{"compound": "Al2O3/As-terminated In0.5Ga0.5As(001)", "system": "As atom (bonded to 2 Al at 2.50 to 2.63 Å, 1 Ga at 2.63 Å and 1 In at 2.79 Å; 1.0 Å into the In0.5Ga0.5As from the interface) in a stack", "method": "HSE06", "remark": "one small model of the interface; the alloy is an ordered stand-in", "ground-state IAO charge of As [e]": -0.39}
{"compound": "Al2O3/As-terminated GaAs(001)", "system": "As atom (bonded to 1 Al at 2.41 Å and 2 Ga at 2.42 to 2.43 Å; 0.7 Å into the GaAs from the interface) in a stack", "method": "HSE06", "remark": "one small model of the interface", "ground-state IAO charge of As [e]": -0.32}